Compound	Symmetry	Theory	Remark	Formation energy [eV/atom]
AgTlSSe	I2_12_12_1, no. 24	DFT (LDA)	doubtful: it includes the strain energy of another functional's geometry	-0.15
CsSnTeS2	P1	DFT-PBEsol	-	-0.62
TaMoPt2Al4	Pmmm	vdW-DF2	-	-0.49
LaPdGa2Al4	P4/mmm	PET-MAD-S 1.6 (machine-learned potential)	-	-0.65
CoAlSi	P2_1/m, no. 11	DFT-PBEsol	-	-0.50
calcium orthogermanate	Fddd, no. 70	PBEsol+D3(BJ)	doubtful: it includes the strain energy of another functional's geometry	-2.73
Nb2RuCu	Cmmm, no. 65	DFT-r2SCAN	-	-0.08
In3N2As	P63mc	DFT-HSE06	doubtful: it includes the strain energy of another functional's geometry	0.12